DFT results

wurtzite GaN (space group No. 186), pair made of a Ca substitutional on Ga and a Zn substitutional on Ga, charge -1, spin 1/2, about Cs symmetry, nucleus: Ga with 4 N at 1.92 to 1.94 Å, 1.92 Å from the atom with the most spin, mean of 2 alike; PBEsol on HSE06 geometries (remark: the isotropic part lacks core polarization); isotropic ⁶⁹Ga hyperfine coupling a -66.8 MHz; axial ⁶⁹Ga hyperfine coupling b (A∥ = a + 2b) 1.99 MHz
rutile GeO2 (space group P42/mnm), Al on Ge's site next to Ga on Ge's site, charge 0, spin 1, about Cs symmetry, nucleus: Ga with 6 O at 1.87 to 2.06 Å, part of the defect, 2.06 Å from the atom with the most spin; r2SCAN on HSE06 geometries (remark: the isotropic part lacks core polarization; in a test radical the isotropic part was over 25% off the all-electron value); isotropic ⁶⁹Ga hyperfine coupling a -34.7 MHz; axial ⁶⁹Ga hyperfine coupling b (A∥ = a + 2b) -0.68 MHz
β-Ga₂O₃ (space group No. 12), pair made of a Ti substitutional on Ga and a Zn substitutional on Ga, charge +1, spin 1/2, on the Ga site with 4 O at a mean 1.84 Å and the Ga site with 6 O at a mean 2.00 Å, about C1 symmetry, nucleus: Ga with 4 O at 1.81 to 1.91 Å, 1.91 Å from the atom with the most spin; DD-PBE0 on HSE06 geometries (remark: the isotropic part lacks core polarization); isotropic ⁶⁹Ga hyperfine coupling a -64.2 MHz; axial ⁶⁹Ga hyperfine coupling b (A∥ = a + 2b) -1.03 MHz
ZB GaAs, Mn substitutional on Ga, charge 0, spin 2, about C3v symmetry, nucleus: Ga with 4 As at 2.45 to 2.46 Å, 4.0 Å from the atom with the most spin, mean of 3 alike; r2SCAN on HSE06 geometries (remark: the isotropic part lacks core polarization; in a test radical the isotropic part was over 25% off the all-electron value); isotropic ⁶⁹Ga hyperfine coupling a 16.8 MHz; axial ⁶⁹Ga hyperfine coupling b (A∥ = a + 2b) -0.11 MHz
α-Al₂O₃, pair made of a C substitutional on Al and a Ga substitutional on Al, charge +2, spin 1/2, about C1 symmetry, nucleus: Ga with 5 O at 1.81 to 2.12 Å, part of the defect, 4.26 Å from the atom with the most spin; r2SCAN on HSE06 geometries (remark: the isotropic part lacks core polarization; in a test radical the isotropic part was over 25% off the all-electron value); isotropic ⁶⁹Ga hyperfine coupling a -4.98 MHz; axial ⁶⁹Ga hyperfine coupling b (A∥ = a + 2b) 0.63 MHz
zinc blende GaP, pair made of an O substitutional on P and a Te substitutional on P, charge +1, spin 1/2, about C1 symmetry, nucleus: Ga with 4 P at 2.36 Å, 3.87 Å from the atom with the most spin, the higher in isotropic coupling's size of 2 such; r2SCAN on HSE06 geometries (remark: this charge is never the stable one; the isotropic part lacks core polarization; in a test radical the isotropic part was over 25% off the all-electron value); isotropic ⁶⁹Ga hyperfine coupling a 110 MHz; axial ⁶⁹Ga hyperfine coupling b (A∥ = a + 2b) 5.33 MHz